Calculated properties

When the (11-20) surface of Al5P3As2 [R3m] (3.9 Å film) is calculated with HSE, the computed minimum direct energy gap is 2.945 eV. Experimentally, GaP0.5As0.5 (alloy, F-43m) has a smallest direct gap of 2.04 eV (polycrystal, 1e+17 carriers per cm³, 300 K, electroreflectance). When the (11-20) surface of CuPt-ordered Ga2PAs [R3m] (4.0 Å film) is calculated with r²SCAN, the computed minimum direct energy gap is 2.277 eV. We ran HSE on a two-dimensional crystal of rhombohedral SnBiSbTe4 [R-3m] (2-layer slab) and found that its computed minimum direct energy gap is 0.726 eV. When a (110)-oriented film of ordered Sc0.5In0.5N (~9 Å thick ({100} of the parent cubic lattice)) is calculated with HSEsol, the computed minimum direct energy gap is 1.561 eV.